Simulation summary

Task: estimate the r2SCAN meta-GGA result for Sr2MgGa3 (Cm, #8).
Answer: shear modulus of elasticity 28 GPa and modulus of elasticity in tension 69 GPa

Q: What does r2SCAN meta-GGA give for AgGeSiP3 (Cc, #9)?
A: The calculated minimum direct energy gap is 0.46 eV.